Computed values

cubic BeFe2V in Fm-3m, no. 225
functional: r²SCAN
atomic volume: 10 A^3/atom

tetragonal Ca2Cs3F7 in I4/mmm, no. 139
functional: DD-r²SCANH with spin-orbit coupling
calculated band gap: 11.4 eV

trigonal MoGa16Si15O48 in P312, no. 149
functional: r²SCAN
remark: the magnetic order is undecided
net magnetic moment μ: 0.0 μ_B/atom

Nb2RuB2 in P4/mnc, (101) surface
functional: r²SCAN
surface energy γ: 2.7 J/m²

cubic BiIn16As15 in I-43m, no. 217
functional: HSEsol
remark: without spin-orbit coupling
calculated band gap: 0.2 eV

cubic SnRh15Y16(111) slab in Fm-3m, no. 225
functional: r²SCAN
surface energy γ: 1.4 J/m²

orthorhombic Al2Th2C3(210) slab in Pnnm, no. 58
functional: r²SCAN
electron work function: 3.2 eV

InPS4 in I-4
functional: r²SCAN+rVV10
smallest vertical gap to the next band up among states near the conduction band edge: 0.38 eV
smallest principal value of the conduction-band effective mass tensor: 0.79 m_0
electron effective mass in the heaviest direction: 0.88 m_0
splitting between the spin-up and spin-down conduction band minima: 0.00 eV
energy separation to the next conduction band at the CBM: 0.51 eV
minimum VB1–VB2 splitting over states near the VBM: 0.42 eV

CrVO4-type indium(III) phosphate
functional: HSE
calculated band gap: 4.5 eV
measured: band gap 4.5 eV (orthorhombic)

tetragonal InPt7Ca2As3 in I-4m2, no. 119
functional: r²SCAN
density ρ: 12.40 g/cm3
energy relative to competing phases: -2 meV/atom
cohesive energy: 5.02 eV/atom
N(EF): 0.33 per eV per atom

orthorhombic PdSr2 in Pnma, no. 62
functional: r²SCAN
modulus of rigidity (G): 10 GPa
tensile modulus: 26 GPa

Ba4ThO6 in R-3c
functional: r²SCAN
modulus of rigidity (G): 27 GPa
tensile modulus: 71 GPa